PET-OMat-S (machine-learned potential) predicts that BaMg2Zn2Ge2 [R-3m] has a min. optical phonon freq. at Γ (imag. as negative) of 54.00 cm⁻¹.

MACE-MPA-0 (machine-learned potential) predicts that VIr2Al8 [Immm] has a min. optical phonon freq. at Γ (imag. as negative) of 101.4 cm⁻¹.

PBEsol gives Mg2Cd3S3Se2 [R3m] a min. optical phonon freq. at Γ (imag. as negative) of 26.68 cm⁻¹.

PBEsol predicts that Ti2CAs [R-3m] has a min. optical phonon freq. at Γ (imag. as negative) of 172.6 cm⁻¹.

PBEsol predicts that NbW3Mo2 [Imma] has a min. optical phonon freq. at Γ (imag. as negative) of 137.5 cm⁻¹.

MACE-MPA-0 (machine-learned potential) predicts that Pd8AuSn2 [Immm] has a min. optical phonon freq. at Γ (imag. as negative) of 55.32 cm⁻¹.

MACE-MPA-0 (machine-learned potential) predicts that CaRuGa2 [Pnma] has a min. optical phonon freq. at Γ (imag. as negative) of 54.49 cm⁻¹.

PET-OMAD-S (machine-learned potential) predicts that Nb4W3 [Cm] has a min. optical phonon freq. at Γ (imag. as negative) of 101.8 cm⁻¹.

PET-OMat-S (machine-learned potential) gives Ti2RhNiSb2 [R3m] a min. optical phonon freq. at Γ (imag. as negative) of 89.73 cm⁻¹.

PET-MAD-S 1.6 (machine-learned potential) gives ScPd3Au3 [R-3] a min. optical phonon freq. at Γ (imag. as negative) of 63.65 cm⁻¹.

PBEsol predicts that Ti4InGeC2 [P-6m2] has a min. optical phonon freq. at Γ (imag. as negative) of 77.22 cm⁻¹.

PET-OMat-S (machine-learned potential) gives BaFeCoP2 [I-4m2] a min. optical phonon freq. at Γ (imag. as negative) of 101.1 cm⁻¹.

PBEsol gives Nb2Sn3 [Cmce] a min. optical phonon freq. at Γ (imag. as negative) of 41.58 cm⁻¹.

PET-OMat-S (machine-learned potential) predicts that K2TiBr4I2 [C2/m] has a min. optical phonon freq. at Γ (imag. as negative) of -26.64 cm⁻¹.

SevenNet-l3i5 (machine-learned potential) gives CdZn4Te5 [Cm] a min. optical phonon freq. at Γ (imag. as negative) of 35.24 cm⁻¹.

PET-OMat-S (machine-learned potential) gives ZrPd3 [I4/mmm] a min. optical phonon freq. at Γ (imag. as negative) of 125.7 cm⁻¹.

PBEsol gives ZrTiGe [I4/mmm] a min. optical phonon freq. at Γ (imag. as negative) of 115.6 cm⁻¹.

PBEsol gives Y5GeTe4 [I4/m] a min. optical phonon freq. at Γ (imag. as negative) of 53.65 cm⁻¹.

PBEsol gives Pd7InGe2 [I4/mmm] a min. optical phonon freq. at Γ (imag. as negative) of 72.81 cm⁻¹.

PBEsol predicts that MgRuO4 [P2/c] has a min. optical phonon freq. at Γ (imag. as negative) of 132.5 cm⁻¹.

PBEsol gives Ti5Co3Al2 [P4/mmm] (remark: doubtful: it relaxed to a cell whose proportions differ from the given one's by over 8%) a min. optical phonon freq. at Γ (imag. as negative) of 61.32 cm⁻¹.

MACE-MPA-0 (machine-learned potential) predicts that HfRhCoGa [F-43m] has a min. optical phonon freq. at Γ (imag. as negative) of 169.5 cm⁻¹.

SevenNet-0 (machine-learned potential) gives PdNi5 [P-62m] a min. optical phonon freq. at Γ (imag. as negative) of 118.5 cm⁻¹.

PBEsol predicts that TiTaNbMo6 [Fmm2] has a min. optical phonon freq. at Γ (imag. as negative) of 135.8 cm⁻¹.